cubic barium titanate (space group Pm-3m) / DFT (r2SCAN) / theoretical density 6.077 g/cm3 / average distance from each atom to its closest neighbor 2.163 Å / lattice parameter along the a axis 3.994 Å / shortest interatomic distance involving Ti 1.997 Å [experimental value: density 6 g/cm³ (cubic perovskite, approximate), a = 4.009 Å (cubic, above 120 C)]
ZnHg2S2Se (space group Cmc21) / SOGGA11 / formation enthalpy -0.32 eV atom⁻¹
Cd<sub>3</sub>PtGa<sub>3</sub>Ge<sub>2</sub> (space group P-62m), pressure: 3 GPa / CHGNet 0.3.0 (machine-learned potential) / mean atomic volume 19.1 Å3/atom
InSb (space group P-6m2), on the lattice of InBi / AM05 / density of states N(E) averaged over approximately E<sub>F</sub> ± 0.2 eV 0.560 states/eV per atom / average Fermi velocity 9.560 10⁵ m/s